Simulation summary

BaAgP (space group P63/mmc); optB88-vdW; calculated energy band gap: 0.3 eV